DFT results

r2SCAN+D3(BJ) run on Br2ICl [C2/m], (001) plane strained biaxially by -3% finished: lowest optical phonon at the zone centre (negative if imaginary) = 38.03 cm⁻¹
DFT (PBEsol) run on MnAu2Ga [Fm-3m] finished: largest spin moment on one atom = 3.853 μB
r2SCAN+SOC run on AuPdIn [C2/m] finished: calculated band gap = 0.0 eV
PET-OMat-S (machine-learned potential) run on Y-Ni-Al compound YNi4Al [Cmmm] (remark: without LO-TO splitting) finished: highest zone-center phonon frequency = 394 cm-1
r2SCAN meta-GGA run on In7N3Sb4 [R3], at 2 GPa (remark: without LO-TO splitting) finished: highest zone-center phonon frequency = 499 cm-1
DFT (PBEsol) run on L12 Ni3In finished: density of states within about 0.2 eV of the Fermi level = 1.052 states/eV per atom, mean Fermi velocity = 2.295 10⁵ m/s, spin polarisation near the Fermi level = -45.03 %, largest spin moment on one atom = 0.237 μB
DFT (PBEsol) run on NbSi4C2Ge3 [Imm2] finished: density of states within about 0.2 eV of the Fermi level = 0.446 states/eV per atom
MACE-MPA-0 (machine-learned potential) run on Ge2Sn4Se5Te [P3m1] finished: shear modulus (Hill average) = 10.90 GPa, Young's modulus (Hill average) = 28.01 GPa, elastic constant C11 = 61.10 GPa, elastic constant C12 = 20.36 GPa, elastic constant C13 = 18.98 GPa, elastic constant C33 = 15.65 GPa
DFT-LDA run on Sr-Ag-Zn compound Sr2AgZn [Fm-3m] finished: bulk modulus = 36 GPa
DFT (PBEsol) run on Co-Pt-Cu-Ni compound Co3Pt6Cu2Ni [C2/m] finished: bulk modulus = 244 GPa
SevenNet-l3i5 (machine-learned potential) run on ScCoRhSi2 (scandium cobalt rhodium silicide) [I-4m2] finished: shear modulus (Hill average) = 50.39 GPa, Young's modulus (Hill average) = 136.5 GPa, elastic constant C11 = 208.2 GPa, elastic constant C12 = 130.8 GPa, elastic constant C13 = 121.1 GPa, elastic constant C33 = 243.7 GPa
optB88-vdW run on SrZnAg [P-6m2], on the lattice of SrAuAg finished: density of states within about 0.2 eV of the Fermi level = 0.624 states/eV per atom
r2SCAN meta-GGA run on Rb2WOCl5 [I4mm], +0.75% uniaxial deformation along [001] finished: lattice constant a = 6.966 Å, lattice constant c = 10.07 Å, density = 3.725 g/cm³, mean distance to the nearest neighbour = 2.499 Å, shortest distance from O to its first shell of neighbours = 1.705 Å, longest distance from O to its first shell of neighbours = 1.705 Å
MACE-MPA-0 (machine-learned potential) run on V-Mo-Al-Zn compound V6Mo3AlZn2 [Immm] finished: bulk modulus = 173 GPa
PET-OMat-S (machine-learned potential) run on La3Fe6SiGe2 [C2/m] finished: bulk modulus = 91 GPa
PET-MAD-S 1.6 (machine-learned potential) run on HgInPTe [R3m], (10-10) plane strained biaxially by +3% finished: volume = 31 Å³/atom